1. chalcopyrite-type LiPN2: DFT (r2SCAN) clamped-ion dielectric permittivity ε(∞) 3.99, ionic contribution to the dielectric constant 4.74, refractive index n 2.00, linear birefringence 0.046, reflectivity below the band gap 0.111, electronic dipole polarizability 4.43 Å³ per formula unit
2. AlGeTe in R-3m: r²SCAN and r²SCAN+rVV10 clamped-ion dielectric permittivity ε(∞) 8.97, ionic contribution to the dielectric constant 1.20, refractive index n 3.00, linear birefringence 0.505, reflectivity below the band gap 0.249, electronic dipole polarizability 14.6 Å³ per formula unit
3. C4H10Cl2FeN2 in C2/c: r²SCAN+rVV10 and HSE06 clamped-ion dielectric permittivity ε(∞) 2.67, ionic contribution to the dielectric constant 1.38, refractive index n 1.63, linear birefringence 0.063, reflectivity below the band gap 0.058, electronic dipole polarizability 16.3 Å³ per formula unit
4. LaInO3 in P63cm: DFT (r2SCAN) clamped-ion dielectric permittivity ε(∞) 4.18, ionic contribution to the dielectric constant 10.1, refractive index n 2.05, linear birefringence 0.003, reflectivity below the band gap 0.118, electronic dipole polarizability 9.64 Å³ per formula unit